1. the Si vacancy on Si/Zr-terminated CuAl2-type Zr2Si(101), ideal cut, lowest-energy termination: RPBE (remark: the same calculation in r2SCAN missed its lab check on pure metals' adatoms; uses lower magnetic states in which it wasn't relaxed; this ideal face wouldn't be stable in equilibrium; the path runs obliquely to this direction) migration barrier along [-1-11] 1.99 eV, sum of formation and migration energies for diffusion along [-1-11], stoichiometric composition at 300 °C 3.25 eV, migration barrier across [-1-11] 1.99 eV, diffusion activation energy normal to [-1-11], including the defect formation energy, for the stoichiometric crystal at 300 °C 3.25 eV
2. vacant Ru site at the Al-terminated (101) facet of Ru2Al3 (structure type Os2Al3), most stable bulk-truncated termination: PBEsol (remark: the same calculation in r2SCAN missed its lab check on pure metals' adatoms; its lowest form is Al vacancy plus Al on Ru's site; this ideal face wouldn't be stable in equilibrium; uses lower magnetic states in which it wasn't relaxed) migration barrier along [010] 1.59 eV, sum of formation and migration energies for diffusion along [010], stoichiometric composition at 300 °C 2.65 eV, migration barrier along [010] relative to the lowest metastable state on the path 1.59 eV
3. titanium carbide (TiC) [Fm-3m, #225], interstitial Pt diffusion: r²SCAN (remark: not checked against measurements) 3D migration barrier 2.92 eV, transition-state solution energy of Pt, highest saddle, vs. elemental bulk Pt 9.85 eV, energy of the true interstitial relative to the lowest-energy configuration, in which it occupies a host site 2.76 eV, activation energy for migration as a true interstitial, with no stop on a host atom's site 0.66 eV
4. Si2N2O [Cmc21], Na migration by the interstitial mechanism, path: the lowest for long-range travel along one line, charge +1: r²SCAN (remark: not checked against measurements) activation energy for migration 0.52 eV, pressure derivative of the migration barrier, dE_m/dP 4.1 Å³, strain derivative of the migration barrier for biaxial strain in the (001) plane (tensile positive) -51 meV/%, dE_m/dε (uniaxial stress ∥ [100], tensile ε > 0) 16 meV/%